Simulation summary

According to r²SCAN+U, VMn$_{2}$Mg$_{2}$O$_{5}$ (Immm, no. 71) has a shear modulus G of 97 GPa and an elastic modulus of 244 GPa.

According to DFT (r2SCAN), Fe$_{2}$LuGeC (Cmcm, no. 63) has a crystal density of 9.04 g/cm3, a formation energy ΔE$_{cp}$ relative to the most competing phases of 22 meV/atom, a crystal binding energy relative to isolated atoms of 5.39 eV per atom and a total density of states (TDOS) at E$_{F}$ of 0.26 per eV per atom.

According to r²SCAN+rVV10, Co$_{3}$NiS$_{4}$ (R$\bar{3}$m, no. 166) has a maximum atomic magnetic moment μ$_{max}$ of 0.97 Bohr magnetons, a magnetic polarization J of 0.00 T, an absolute spin polarisation at the Fermi level of 0.00 % and a lowest energy among non-FM spin configurations, referenced to FM of -17.2 meV per magnetic atom.

At the DFT (r2SCAN) level, a (100)-oriented VBO$_{4}$ surface (I$\bar{4}$, no. 82) shows a surface formation energy of 0.27 J m⁻².